DFT results

Task: estimate the rev-vdW-DF2 with spin-orbit coupling result for 5-layer WSe₂ with AbA CaC AcA CaC AbA stacking (bottom-up stacking notation, uppercase anions) (remark: not checked against measurements).
Answer: mean electrostatic potential at layer 2's atoms minus layer 1's (from the bottom) 60.1 mV, mean electrostatic potential at layer 3's atoms minus layer 2's (from the bottom) 0.5 mV, mean electrostatic potential at layer 4's atoms minus layer 3's (from the bottom) -0.5 mV and mean electrostatic potential at layer 5's atoms minus layer 4's (from the bottom) -60.1 mV

Task: estimate the DFT-PBEsol result for the band of the rock of CH3 bonded to O (16 modes per cell) on α-cristobalite SiO2(101) with 4.9 OCH3 per nm² (1.6 nm² cell) (remark: not checked against measurements).
Answer: infrared intensity (per cell, field normal to the surface) 580 km/mol

Q: What does optB88-vdW//rev-vdW-DF2 give for the decomposition of surface-bound SiCl₂ to surface-bound SiCl and chlorine adatom on Ir(111) (remark: not checked against measurements)?
A: The reaction energy (each species adsorbed separately) is -0.19 eV.

Task: estimate the r²SCAN+rVV10 result for a neutral Ge atom on C's site in H-covered diamond(111) (cell area 0.88 nm²) (remark: its k-points omit Γ, so the gap may be too wide).
Answer: highest occupied level of the slab (with Ge in the top atomic layer, relative to vacuum) -3.65 eV, lowest unoccupied level of the slab (with Ge in the top atomic layer, relative to vacuum) -0.58 eV, highest occupied level of the slab (with Ge in the second atomic layer, relative to vacuum) -3.64 eV and lowest unoccupied level of the slab (with Ge in the second atomic layer, relative to vacuum) -0.52 eV

Task: estimate the a mean-field microkinetic model on optB88-vdW//rev-vdW-DF2 (worse than guessing on published processes) result for three-step thermal ALD of RhAl with RhCl₃, AlCl₃ and H₂ pulses, in that order, on RhAl(110) with mixed Al–Rh termination (doses: 10 Pa for 2 s then 100 Pa for 10 s then 100 Pa for 10 s, with 5 s purges) (remark: this model missed its lab check; growth from the precursor alone may be false; saturation is unsure, as dense layers rebuild the surface; unlimited, CVD-like growth from an endless supply of gas, off the film's composition).
Answer: net Al growth per cycle (200 °C) 0.00 atoms/nm², net Rh growth per cycle (200 °C) 1.2 atoms/nm², net Al growth per cycle (300 °C) 0.23 atoms/nm², net Rh growth per cycle (300 °C) 91 atoms/nm², net Al growth per cycle (400 °C) 0.00 atoms/nm² and net Rh growth per cycle (400 °C) 3200 atoms/nm²

Task: estimate the transition-state theory on r²SCAN+rVV10 result for the reaction O-H* + AlMe2(OiPr) → O-AlMe2* + iPrOH (AlMe2(OiPr) = isopropoxodimethylaluminium) at a full inhibitor layer of aniline (bound by aniline + OH* → C6H6N* + H2O; 4.5 per nm²), less one molecule per cell, on amorphous Al₂O₃ with 7.2 OH/nm² (1.11 nm² surface unit cell, gas-phase pressure of 10 Pa) (remark: not checked against measurements; an unconfirmed saddle; one patch of a glass that a learned potential made; the slab has a lower form; with estimated vibrations).
Answer: log10 of the net rate per site in s⁻¹, ignoring competing reactions (150 °C) -3.5, log10 of the net rate per site in s⁻¹, ignoring competing reactions (250 °C) -3.9 and log10 of the net rate per site in s⁻¹, ignoring competing reactions (350 °C) -4.2

Task: estimate the rev-vdW-DF2 on r²SCAN+rVV10 geometries result for a single Co atom on free-standing graphene with a V_C monovacancy, 4% biaxial tensile strain (remark: the same calculation in r2SCAN+rVV10 missed its lab check).
Answer: binding energy (at its deepest site, against the free atom, positive if bound) 8.45 eV, energy relative to the free atom (at the transition state for passing through) -7.05 eV, energy relative to an adatom on the pristine sheet (at its deepest site) -6.91 eV and energy relative to an adatom on the pristine sheet (at the transition state for passing through) -5.51 eV

Task: estimate the DFT (r2SCAN) result for an H atom (neighbours Zn at 1.63 Å (which has 3 O), Zn at 1.65 Å (3 O), In at 2.40 Å (3 O); nearest O at 2.45 and 2.72 Å) at an O vacancy holding one H (charge -1; as H on metal; the missing O was bonded to 2 In and 2 Zn; nearest metals Zn at 2.0 Å, Zn at 2.1 Å, In at 2.1 Å, In at 2.3 Å and In at 3.7 Å) in amorphous phase of In-Ga-Zn-O with 5:1:6 cation stoichiometry (remark: such values missed their lab check, which had only other elements; a learned potential made the glass; metals trap two of the electrons, and in HSE06 such forms are almost never as stable as charge +1; includes a lasting rearrangement of the glass).
Answer: quadrupole coupling C_Q of ²H -0.053 MHz and field-gradient asymmetry η 0.78

Q: What does r²SCAN-D4//ωB97X-D3(BJ) give for the gas-phase dissociative ionization e⁻ + GeCl2(NEt2) → GeCl2 + NEt2⁺ (rearranged) + 2 e⁻ (remark: not checked against measurements)?
A: The thermochemical threshold energy at 0 K is 6.48 eV.

Task: estimate the DFT (r2SCAN) result for an O atom (bonded to 1 In, 1 Ga and 2 Zn; 3.68 Å from the defect) at an O vacancy (charge +2; the missing O was bonded to 1 In, 1 Ga and 2 Zn; nearest metals Zn at 1.8 Å, Zn at 1.8 Å, Ga at 2.7 Å, In at 3.0 Å and Zn at 3.0 Å) in amorphous InGaZnO₄ quenched at 3 K/ps (remark: such values missed their lab check; a learned potential made the glass; includes a lasting rearrangement of the glass).
Answer: quadrupole coupling C_Q of ¹⁷O -3.61 MHz and field-gradient asymmetry η 0.23

Task: estimate the LAK on r²SCAN geometries result for an O atom (bonded to 1 In and 2 Ga at 1.80 to 2.27 Å) in amorphous phase of In-Ga-Zn-O with 2:1:1 cation stoichiometry (quenched structure 5, no defects) (remark: such values missed their lab check; a learned potential made the glass; the sign means little, as η is near 1).
Answer: quadrupole coupling C_Q of ¹⁷O 3.34 MHz

Task: estimate the a mean-field microkinetic model on RPBE//rev-vdW-DF2 (worse than guessing on published processes) result for thermal ALD of Rh on Rh(111) using Rh(Me-amd)(CO)₂ and CH₃OH (doses: 10 Pa for 2 s then 100 Pa for 10 s, with 5 s purges, Me-amd: N,N'-dimethylacetamidinate) (remark: this model missed its lab check; the model has no sink for the precursor's carbon, so any that stays limits growth; self-limited growth, with solid C favoured; growth that counts as self-limited may still rise with the dose).
Answer: net Rh growth per cycle (300 °C) 2.6 atoms/nm² and net Rh growth per cycle (400 °C) 3.4 atoms/nm²